formula & method & ΔZPE at the permeation transition state relative to the gas phase [eV] \\
\hline
individual H2O molecule on an unsupported, one-atom-thick h-BN membrane perforated by removing one six-atom ring, with each of the 6 rim atoms bonded to one hydrogen atom & r2SCAN+rVV10 & 0.089 \\
one H2S molecule on free-standing graphene with a single-ring six-atom vacancy cluster edged by 6 C-H groups (one H per rim carbon) & r2SCAN+rVV10 & 0.112 \\